According to r²SCAN+rVV10, a (001)-oriented cubic GaV4S8 surface (space group F-43m) (4.8 Å thick film) has a net magnetic moment of 0.39 μB per atom.
According to GGA-PBEsol, a (100)-oriented tetragonal Cu5AgNi surface (space group I4mm) (3.9 Å thick film) has a net magnetic moment of 0.08 μB per atom.
At the HSE06 level, a (100)-oriented tetragonal Os2GdSi2 surface (space group I4/mmm) (8.3 Å thick film) shows a net magnetic moment of 1.41 μB per atom.
According to r²SCAN, the (0001) surface of Fe3Si (space group P63/mmc) (6.1 Å film) has a net magnetic moment of 1.94 μB per atom.
At the optB88-vdW level, a (100) surface slab of Fe10Si (approximately 10 Å thick, with Co on the outermost Fe sites) shows a net magnetic moment of 2.06 μB per atom.
According to HSE06, a (11-20) surface slab of NiCo2Ir (approximately 8 Å thick, with Pt on the outermost Co sites) (remark: doubtful: the run may have ended in a false, metastable or unconverged electronic or spin state) has a net magnetic moment of 1.10 μB per atom.
According to rev-vdW-DF2, cubic GaRuCrV (space group F-43m) (remark: doubtful) has a net magnetic moment of 0.47 μB per atom.
At the GGA-PBEsol level, a (110)-oriented monoclinic Ni8Ir2Fe surface (space group C2/m) (3.4 Å thick film) shows a net magnetic moment of 0.87 μB per atom.
At the HISS level, PdFeOTe (space group P4/nmm) shows a net magnetic moment of 1.08 μB per atom.
According to GGA-PBEsol, a (11-20) surface slab of BeK2Rb2As2 (≈8-Å-thick layer with the outermost Be substituted by Fe, indices in the ordered crystal's lattice basis) has a net magnetic moment of 0.38 μB per atom.
At the HSE06 level, the (100) surface of SrMnGe (space group P4/nmm) (6.0 Å film) shows a net magnetic moment of 1.14 μB per atom.
At the N12 level, the (110) surface of Fe2Ni3Cu (space group P4/mmm) (3.5 Å film) shows a net magnetic moment of 1.25 μB per atom.
At the r²SCAN level, a (110)-oriented tetragonal AgAu4Mn surface (space group P4/mmm) (9.5 Å thick film) (remark: not the ground state) shows a net magnetic moment of 0.76 μB per atom.
According to r²SCAN, CsCl-type AuTm has a net magnetic moment of 0.77 μB per atom.
At the r²SCAN level, CrFe4Al6 (space group Immm) shows a net magnetic moment of 0.83 μB per atom.
At the GGA-PBEsol level, rhombohedral NiGeO3 (space group R-3) shows a net magnetic moment of 0.40 μB per atom.
According to GGA-PBEsol, a (010)-oriented monoclinic CoFe3Mn surface (space group Cm) (3.9 Å thick film) has a net magnetic moment of 2.43 μB per atom.
At the GGA-PBEsol level, the (110) surface of FeCo4Al5 (space group P4/mmm) (8.0 Å film) shows a net magnetic moment of 0.19 μB per atom.
According to HSE06, orthorhombic Au2Ni2Co2Mn2N (space group Fmmm) has a net magnetic moment of 1.46 μB per atom.
According to HSE06, a (110) surface slab of MnInI3 (≈8-Å-thick layer with the outermost I substituted by Cl, indices in the ordered crystal's lattice basis) has a net magnetic moment of 1.00 μB per atom.
According to v2-sregTM, a (001)-oriented tetragonal Fe5Cr2 surface (space group I4/mmm) (9.6 Å thick film) has a net magnetic moment of 2.03 μB per atom.
At the EV93 level, a (11-20)-oriented trigonal Al2GdSi2 surface (space group P-3m1) (4.2 Å thick film) shows a net magnetic moment of 1.40 μB per atom.
According to GGA-PBEsol, the (001) surface of TlMnCl3 (space group Pnma) (14.4 Å film) has a net magnetic moment of 1.00 μB per atom.
At the HSE06+D3(BJ) level, rhombohedral RuAg2Br6 (space group R-3) shows a net magnetic moment of 0.22 μB per atom.